Calculated properties

With rev-vdW-DF2, we obtain for ordered W0.5Mo0.5Rh in Pmmm (remark: doubtful) an average vF of 5.807 10⁵ m/s.